Computed values

1. Mg2Hg4S2TeSe3 in Cm: DFT (LDA) (remark: doubtful: it includes the strain energy of another functional's geometry) formation energy referenced to the P3m1 phases of MgHg2STe2 and MgHg2SSe2 -5.391 meV per atom